DFT results

r2SCAN+rVV10 predicts that t-PbZr0.5Ti0.5O3(001) (space group P4mm) between VN(001) electrodes in short circuit (17 cation planes thick, ending in (Zr,Ti)O2, ordered alloy, rock-salt VN strained to fit the film, abrupt single-domain model, at the interface that the polarization points toward) (remark: not checked against measurements) has an areal density of contacts from the film's Zr to the electrode's V of 12.6 per nm², a shortest length of contacts from the film's Zr to the electrode's V of 2.90 Å and a mean length of contacts from the film's Zr to the electrode's V of 2.90 Å.